Computed values

According to PET-OMat-S (machine-learned potential), 10H-SiC (P3m1) (under uniaxial strain of -2.4% in the [0001] direction) has an energy relative to the unstrained cell of 10.21 meV/atom and a uniaxial stress, positive in tension of -13.10 GPa.